Computed values

Task: estimate the DFT-r2SCAN result for tetragonal Ca2MgIn8 in P4/mmm, #123.
Answer: average atomic basin volume of calcium from Bader analysis 14.7 Å3, average atomic basin volume of magnesium from Bader analysis 6.9 Å3 and average atomic basin volume of indium from Bader analysis 31.4 Å3

Task: estimate the DFT-r2SCAN result for tetragonal Co2RhAl3 in P4/mmm, #123.
Answer: ΔHf -0.7 eV per atom

Q: What does DFT-r2SCAN give for tetragonal Sr2Pd3GaGe4 in P-4m2, #115?
A: The average atomic basin volume of strontium from Bader analysis is 18.2 Å3, the average atomic basin volume of palladium from Bader analysis is 21.8 Å3, the average atomic basin volume of gallium from Bader analysis is 17.9 Å3 and the average atomic basin volume of germanium from Bader analysis is 20.0 Å3.

Q: What does r2SCAN+rVV10 give for Ag2PbSeS in I4cm?
A: The effective mass of holes in the a–b plane is 0.25 m₀ and the mh* along c is 2.7 m₀.

Task: estimate the DFT-r2SCAN result for tetragonal LaYMn4Si4 in P4/mmm, #123.
Answer: avg. Bader charge (La) 1.45 e, avg. Bader charge (Y) 1.71 e, avg. Bader charge (Mn) 0.32 e and avg. Bader charge (Si) -1.12 e

Task: estimate the DFT-r2SCAN result for triclinic cupric selenite in P-1, #2.
Answer: Pugh's ratio B/G 1.42, compressional wave velocity 3.23 km s⁻¹, transverse acoustic velocity 1.95 km s⁻¹, vm 2.15 km s⁻¹, Debye characteristic temperature 269 K and lower limit of lattice thermal conductivity 0.70 W/m-K

Q: What does DFT-r2SCAN give for monoclinic CsAu(N3)4 in C2/c, #15?
A: The cell volume per atom is 17 A^3/atom.

Task: estimate the r2SCAN+rVV10 result for 1T-VS2 in P-3m1.
Answer: reflection dip wavelength λ_dip 410 nm and R at the reflectance dip 27 %

Q: What does r2SCAN+rVV10 give for monoclinic Ba3Al2Te6 in C2/c, #15?
A: The elastic constant C46 is -1.0 GPa.

Q: What does DFT-HSE06 give for monoclinic FeCrV2O8 in C2/m, #12?
A: The calculated direct band gap is 3.03 eV.

Task: estimate the DFT-r2SCAN result for SrRhGa2 in Cmcm.
Answer: Fermi-level DOS projected onto Sr 4d orbitals (per eV per Sr atom) 0.35, Fermi-level DOS projected onto Rh 4d orbitals (per eV per Rh atom) 0.49, Fermi-level DOS projected onto Ga 4s orbitals (per eV per Ga atom) 0.050 and Fermi-level DOS projected onto Ga 4p orbitals (per eV per Ga atom) 0.42

Q: What does DFT-r2SCAN give for orthorhombic AgPtRhO4 in Imma, #74?
A: The electronic band gap at the r2SCAN level without SOC is 0.99 eV.